Simulation summary

gas-phase dissociation Zn(OEt)⁺ → Zn⁺ + OEt / ωB97M-V//ωB97X-D3(BJ) (remark: not checked against measurements; a structure keeps a stray imaginary mode; the ion is at best metastable) / dissociation energy (T = 0 K) 2.34 eV
anion dissociation (OsOCl2⁻ → OsCl2 + O⁻, gas phase) / ωB97M-V//ωB97X-D3(BJ) (remark: not checked against measurements; unsure, as CCSD(T) disagrees) / dissociation energy (T = 0 K) 6.34 eV
the gas-phase dissociation CrOCl⁺ → CrCl + O⁺ / ωB97M-V//ωB97X-D3(BJ) (remark: not checked against measurements; a ground state's spin is unsure) / dissociation energy (T = 0 K) 9.14 eV
gas-phase dissociation dioxane⁺ → C4H7O2⁺ (SMILES [CH]1COCCO1) + H, parent molecule: 1,4-dioxane / ωB97M-V//ωB97X-D3(BJ) (remark: not checked against measurements) / dissociation energy (T = 0 K) 1.53 eV